Computed values

| Crystal | Symmetry | System | Theory | Remark | Result |
|---|---|---|---|---|---|
| cubic perovskite BaNbO3 | Pm-3m | +2% biaxial strain in the (110) plane, other dimensions held | DFT (PBEsol) | - | calculated band gap 0.00 eV |
| Ge3 Si4 Sn5 | P3m1 | - | DFT (PBEsol) | - | volume 26.2 Å³/atom |
| In5 Rh1 Sc1 | P4/mmm | - | hybrid DFT (HSE06) | - | calculated band gap 0.00 eV |
| C14H8S2 | P2_1/c | - | r2SCAN+D3(BJ) | doubtful: the cell isn't fully relaxed | hole mass (harmonic mean over directions) 2.633 m_e |
| SrRu2Sn2 | I4/mmm | - | DFT (PBEsol) | - | elastic constant C33 121.8 GPa; elastic constant C44 26.73 GPa; Poisson's ratio (Hill average) 0.339; longitudinal speed of sound in a polycrystal 4.074 km/s; transverse speed of sound in a polycrystal 2.010 km/s; elastic Debye temperature 238.4 K |
| C7H7IN2S | P-1 | at 2 GPa | r2SCAN+D3(BJ) | - | volume 10.9 Å³/atom |
| NaScBi2O6 | R3 | - | SevenNet-0 (machine-learned potential) | - | elastic constant C44 39.33 GPa; Poisson's ratio (Hill average) 0.306; longitudinal speed of sound in a polycrystal 4.516 km/s; transverse speed of sound in a polycrystal 2.388 km/s; elastic Debye temperature 325.8 K |
| Co5 Mo1 Si4 | P4/mmm | - | DFT (r2SCAN) | doubtful | bulk modulus 241 GPa |
| C1 In2 S1 | I-42d | - | DFT (LDA) | - | hole mass (harmonic mean over directions) 0.193 m_e |
| Ca2 In1 Ir1 O6 | C2/m | - | DFT (r2SCAN) | - | net magnetic moment 0.20 μB/atom |
| Ir2 Pb1 | Pnma | on the lattice of Ir2Sn | DFT (r2SCAN) | - | density of states within about 0.4 eV of the Fermi level 0.514 states/eV per atom; shear modulus (Hill average) 77.06 GPa; Young's modulus (Hill average) 211.8 GPa; Poisson's ratio (Hill average) 0.374; longitudinal speed of sound in a polycrystal 4.338 km/s; transverse speed of sound in a polycrystal 1.943 km/s |
| Al6 La1 Mn1 | P4/mmm | spins alternating (001) planes | MS-B86bl | - | density of states within about 0.4 eV of the Fermi level 0.383 states/eV per atom; largest spin moment on one atom 2.778 μB |